Calculated properties

[rVV10] TaWMoS₆ (space group P3m1, trigonal), under biaxial strain of +0.75% in the (0001) plane: calculated electronic band gap = 0.00 eV